Computed values

1. Na$_4$EuGe$_2$S$_6$ [C2, no. 5]: DFT (r2SCAN) net moment 0.54 μB per atom
2. Th2Ni17-type Gd$_2$Zn$_{17}$: DFT (r2SCAN) states at the Fermi level per eV per atom of its element (Gd 5d) 0.67, states at the Fermi level per eV per atom of its element (Gd 4f) 0.036, states at the Fermi level per eV per atom of its element (Zn 3d) 0.006
3. MgAu$_7$Ga$_2$Bi$_2$ [C2/m, no. 12]: DFT (r2SCAN) unscreened plasma energy of free electrons 5.85 eV, least unscreened plasma energy over polarisations 3.93 eV, lowest plasmon 9.84 eV, plasmonic quality −ε1/ε2 at 633 nm 1.3, sunlight absorbed by an opaque piece 20 %, daylight through a 10 nm film 23 %
4. Y$_3$Rh$_2$In$_3$ [P$\bar{6}$2m, no. 189]: DFT (r2SCAN) nearest neighbours (Y–Rh) 2.92 Å, nearest neighbours (Rh–In) 2.94 Å
5. NiVSe4 [Cm]: r²SCAN+rVV10 net moment 0.21 μB per atom
6. rhombohedral Ni$_3$C: DFT (r2SCAN) resistivity times mean free path along worst axis 12.4 ×10⁻¹⁶ Ω m²
7. Sr$_4$BiI$_5$ [C2/m, no. 12]: r²SCAN+rVV10 energy above hull 7 meV/atom, cohesive energy 3.52 eV/atom, density 4.51 g/cm³, formation energy with spin-orbit coupling -1.743 eV/atom
8. Sr$_2$Sc$_2$O$_5$ [P4/mmm, no. 123]: DFT (r2SCAN) energy above hull 89 meV/atom, cohesive energy 6.28 eV/atom, density 4.41 g/cm³
9. H9K2Mn [P-62m]: DFT (r2SCAN) bulk modulus 21 GPa
10. AcBiTiO$_6$ [P$\bar{3}$1c, no. 163]: DFT (r2SCAN) r2SCAN gap without the coupling 2.33 eV
11. Cl2I2Th [C2/m]: r²SCAN+rVV10 energy above hull 29 meV/atom, cohesive energy 4.35 eV/atom, density 4.89 g/cm³, formation energy with spin-orbit coupling -1.962 eV/atom
12. YbZnGaAl$_2$ [I4mm, no. 107]: DFT (r2SCAN) mean Bader charge (Yb) 1.39 e, mean Bader charge (Zn) -1.58 e, mean Bader charge (Ga) -1.82 e, mean Bader charge (Al) 1.01 e